Computed values

Crystal & System & Functional & Remark & Average change in aluminum 2p binding energy from its perfect-crystal value for 3 atoms 2.5 Å from the defect center (initial-state approximation) [eV] & Average change in aluminum 2p binding energy from its perfect-crystal value for 2 atoms 3.6 Å from the defect center (initial-state approximation) [eV] & Average change in aluminum 2p binding energy from its perfect-crystal value for 2 atoms 3.8 Å from the defect center (initial-state approximation) [eV] \\
\hline
wurtzite aluminium nitride & O-on-N substitution paired with a Be-on-Al substitution, charge 0 & r²SCAN & such values missed their lab check, which had only other elements & 0.38 & -0.10 & -0.09 \\